First-principles data

Q: What does WC give for Li2CdSnS3Se [Cm] (remark: doubtful)?
A: The orientationally averaged effective hole mass (harmonic average) is 0.575 m_0.

Q: What does hybrid DFT (HSE06) give for Pb2HgSn3S6 [No. 12] (remark: doubtful)?
A: The orientationally averaged effective hole mass (harmonic average) is 0.719 m_0.

Q: What does TASK give for Pb2CdS3 [No. 164]?
A: The orientationally averaged effective hole mass (harmonic average) is 0.462 m_0.

Q: What does PBEsol+D3 give for LaAlSeS [No. 6] (remark: doubtful: the k-points may have missed a band edge, or a crossing of bands)?
A: The orientationally averaged effective hole mass (harmonic average) is 0.460 m_0.

Task: estimate the DFT (LDA) result for Zn2Cd2SSe2Te [No. 38] (remark: doubtful: the gap is so narrow that the bands may be inverted).
Answer: orientationally averaged effective hole mass (harmonic average) 0.123 m_0

Q: What does DFT-PBEsol give for Mg3CdZn2O6 [No. 156]?
A: The orientationally averaged effective hole mass (harmonic average) is 0.785 m_0, the Voigt–Reuss–Hill shear modulus is 34.88 GPa, the E_Hill is 95.52 GPa, the elastic stiffness c11 is 174.2 GPa and the elastic stiffness c12 is 99.28 GPa.

Task: estimate the DFT-PBEsol result for CsLiZnSe2 [No. 119].
Answer: orientationally averaged effective hole mass (harmonic average) 0.526 m_0, Voigt–Reuss–Hill shear modulus 19.59 GPa, E_Hill 48.02 GPa, elastic stiffness c11 65.59 GPa and elastic stiffness c12 10.87 GPa

Task: estimate the TASK result for Ba2HgAsSb [No. 11].
Answer: orientationally averaged effective hole mass (harmonic average) 0.184 m_0